Q: What does optB88-vdW give for monoclinic Pb2ZnSn3S6 (#12)?
A: The heat of formation is -0.64 eV atom⁻¹.

In experiments on unstrained ZnS (zinc blende, F-43m), the band gap is 3.68 eV (direct, bulk).
Q: What does LDA give for zinc-blende ZnS (shear strain of +4.5% between the [110] and [001] directions)?
A: The theoretical direct band gap is 1.906 eV.

Task: estimate the r2SCAN+SOC result for Lu2Se3 (R-3c).
Answer: volume 27.0 Å³ per atom

Q: What does r2SCAN give for tetragonal MgLa2TlN (#123)?
A: The bulk modulus K is 73 GPa.

Task: estimate the r2SCAN result for orthorhombic TaZr2MoP4 (#25) (remark: doubtful).
Answer: bulk resistivity at room temperature 119.5 μΩ-cm

Task: estimate the HISS result for CuGePS (R3m) (remark: without LO-TO splitting).
Answer: highest phonon wavenumber at q = 0 (without LO–TO splitting) 445 cm⁻¹

Q: What does HLE16 give for SrAcInO4 (I4mm) (remark: doubtful)?
A: The hole conductivity effective mass (directional harmonic mean) is 2.475 m_e.

Task: estimate the r2SCAN result for monoclinic Sr5CaAg4Zn2 (#12) (at a pressure of 8 GPa) (remark: without LO-TO splitting).
Answer: highest phonon wavenumber at q = 0 (without LO–TO splitting) 201 cm⁻¹

Q: What does PBEsol+DMFT give for cubic LiTaRuGe (#216)?
A: The largest lasting magnetic moment of any d shell in the paramagnetic regime is 0.000 μ_B and the maximum instantaneous local moment of a d shell is 1.463 μ_B.

Q: What does HSE06 give for rhombohedral Ta2WB6 (#166)?
A: The isotropic aggregate VS is 4.007 km/s and the Debye temperature ΘD from the average sound velocity is 636.4 K.

Q: What does rMS-RPBEl give for tetragonal La2MgZnN (#123) (at a pressure of 3 GPa)?
A: The density of states within about 0.2 eV of the Fermi energy is 0.703 states/eV per atom.

Task: estimate the r2SCAN result for MnFe2Si (Fm-3m) (remark: without LO-TO splitting).
Answer: highest phonon wavenumber at q = 0 (without LO–TO splitting) 348 cm⁻¹

Task: estimate the LDA result for Ti3N2 (R-3c) (remark: doubtful: it includes the strain energy of another functional's geometry).
Answer: heat of formation -1.89 eV atom⁻¹

Q: What does r2SCAN give for rhombohedral Ca2AuP (#160) (remark: doubtful)?
A: The hole conductivity effective mass (directional harmonic mean) is 1.154 m_e.

Task: estimate the r2SCAN result for tetragonal ordered Mg0.5Cd0.5Sc (#123) (constrained to the MgSc2In lattice) (remark: without LO-TO splitting).
Answer: highest phonon wavenumber at q = 0 (without LO–TO splitting) 276 cm⁻¹

Q: What does MACE-MPA-0 (machine-learned potential) give for rhombohedral BaV2As2O11 (#166) (constrained to the BaTa2As2O11 lattice)?
A: The min. optical phonon freq. at Γ (imag. as negative) is -421.0 cm⁻¹.